Task: estimate the DFT (PBEsol) result for CoNi₂Cu (space group P2/m, #10) (ε_[010] = -2.4%, uniaxial).
Answer: lattice constant a 4.341 Å, b-axis lattice constant 2.384 Å, length of lattice vector c 4.359 Å, theoretical density 9.487 g/cm3, mean NN distance 2.384 Å and d_min(Ni–first shell) 2.384 Å